Calculated properties

orthorhombic HfTi2C [Cmmm], (100) surface plane, 11.4 Å film
functional: r²SCAN+SOC
work function: 4.06 eV

trigonal In2GaP2As [P-3m1], neutral vacant indium site (Vac_In), 24-atom cell, from the pure elements
functional: HSE06 hybrid DFT
remark: doubtful: it includes the strain energy of another functional's geometry
defect formation energy: 1.63 eV

Hf4S4SeTe3 [P3m1], Y substituting for Hf (next to 3 S and 3 Se), 1 in 12
functional: r²SCAN+D3(BJ)
lattice constant a: 3.777 Å
lattice constant c: 24.89 Å
mean distance from the doped site to its 6 nearest neighbours: 2.760 Å
change in volume per atom: 0.027 %

monoclinic Fe3Pt4Ni2 [C2/m], (100) surface plane, 15.7 Å film
functional: r²SCAN+rVV10
work function: 4.59 eV

Mn3CoIr2Si6 [C2/m]
functional: DFT-LDA
remark: doubtful: it includes the strain energy of another functional's geometry
energy of mixing from MnCoSi2 and MnIrSi2 in the P4/mmm structure: 11.57 meV/atom

Sc3Se2S [Immm], (100) surface, 9.4 Å film
functional: HSE06 hybrid DFT
density of states within about 0.2 eV of the Fermi level: 0.473 states/eV per atom

Tl2ZrBr6, (001) film, about 12 Å thick (on the ordered crystal's own axes)
functional: r2SCAN meta-GGA
ionization potential: 6.79 eV

A15 Mo3Pt [Pm-3n], substitutional arsenic on the platinum site (As_Pt), 1 in 8
functional: r2SCAN meta-GGA
density of states within about 0.4 eV of the Fermi level: 0.876 states/eV per atom

Fe6GaGe [P-6m2], neutral Ge-on-Fe antisite (site 2 of 2), 24-atom cell
functional: HSE06 hybrid DFT
density of states within about 0.4 eV of the Fermi level: 0.328 states/eV per atom
spin polarisation near the Fermi level: -28.00 %
net spin moment of the cell: 47.23 μB
largest spin moment on one atom: 2.982 μB

rhombohedral ZrFeNi3Pd [R3m]
functional: r2SCAN meta-GGA
energy of formation: -0.26 eV per atom

tetragonal MgTiGa2 [P4/mmm], neutral vacant titanium site (Vac_Ti), 32-atom cell, from the pure elements
functional: HSE06 hybrid DFT
remark: doubtful: it includes the strain energy of another functional's geometry
defect formation energy: 1.28 eV

cubic BaSnO3 [Pm-3m], Co substituting for Sn, 1 in 8
functional: HSE06 hybrid DFT
theoretical gap between filled and empty levels: 1.700 eV
net spin moment of the cell: 5 μB
largest spin moment on one atom: 3.394 μB